DFT results

Q: What does HISS give for a missing nitrogen atom with 2 added fluorine atoms near the interface of Si3N4 with the polar faces of GaN (GaN(000-1)/a-Si3N4, N face, interface 2, distance 1.4 Å into a-Si3N4) (remark: one site in one model; shallow levels aren't counted)?
A: The stable charge with the Fermi level at the VBM of GaN is 2 e and the stable charge with the Fermi level at the CBM of GaN is -1 e.

Q: What does r2SCAN give for a near-interface N vacancy complexed with 2 H atoms at Al2O3/GaN(0001) (Al2O3/GaN interface 2, nitrogen-polar (000-1) orientation of the GaN, 0.9 Å into the GaN) (remark: one site in one model; shallow levels aren't counted; the passivant doesn't stay bonded at the defect; includes a wider rearrangement of the stack; the defect moves or rebonds away from this site)?
A: The stable charge with the Fermi level at the VBM of GaN is 5 e and the stable charge with the Fermi level at the CBM of GaN is 1 e.